Computed values

When wurtzite-type AlN with lithium substituted on 12.5% and hafnium on 25% of the cation sites (zero stress, single Al30Hf12Li6N48 SQS, lowest-energy unconstrained switching path found, 48 f.u. reversed) is calculated with r2SCAN+rVV10, the volume per cation site (at the transition state) is 22.25 Å³, the c/a ratio (at the transition state) is 1.317 and the computed band gap (at the transition state) is 2.02 eV.

We ran r²SCAN on S trapped at a vacancy of Al in Ni3Al (Pm-3m) (S adjacent to 12 Ni) (remark: run without spin, though r2SCAN would give the crystal moments; rough, from a coarse k-mesh) and found that its relaxation volume is 0.8 Å³.